First-principles data

We ran LDA on r²SCAN+rVV10 geometries on a freestanding (011)-oriented HfO2 thin film 8 cation layers thick, cut from the ferroelectric orthorhombic Pca2_1 phase (polar axis along c, 3 NH3 adsorbed on each surface per 37 Å² cell) (remark: not checked against measurements; includes the effect of the field from its faces' net charge; the bare film is only metastable; it may have no barrier to the lower form; only metastable) and found that its adsorption energy per NH3 relative to the bare film (negative if favorable) is -1.384 eV. We ran LDA on r²SCAN+rVV10 geometries on a freestanding (011)-oriented Hf0.5Zr0.5O2 thin film 6 cation layers thick, cut from the ferroelectric orthorhombic Pca2_1 phase (polarized along c, alternating planes of hafnium and zirconium, F⁻ attached to the positive face and fluorine substituted for oxygen on the negative face, 1 of each per 37 Å²) (remark: not checked against measurements; the bare film is only metastable) and found that its surface charge-pair formation energy E_f with respect to the clean film (per pair, HF in, H2O out, favorable if negative) is -4.230 eV. When a free-standing (001) film of 6 cation layers cut from tetragonal (P42/nmc) ZrO2 (indexed on a 3.6 × 3.6 × 5.2 Å cell, with 1 HCl taken up on each face per 26 Å² cell) is calculated with r²SCAN on r²SCAN+rVV10 geometries (remark: not checked against measurements; the film left that phase as it relaxed, and what it became depends on the search; the bare film is only metastable), the adsorption energy per HCl relative to the bare film (negative if favorable) is -1.651 eV.